Computed values

According to r2SCAN-L, As substituting for Ga in Mo₂GaC MAX phase (space group #194) (substituted fraction x = 1/8) has a density of states within about 0.4 eV of the Fermi level of 0.564 states/eV per atom.